Simulation summary

crystal, space group, functional, density [g/cm³], energy above competing phases [meV/atom], states at Fermi level [per eV per atom]
Tb5Ni2Te2 (terbium nickel telluride), Cmcm, DFT-r2SCAN, 8.08, 147, 0.79
Ac2BiI2, P-3m1, rev-vdW-DF2, 7.03, 10, 0.37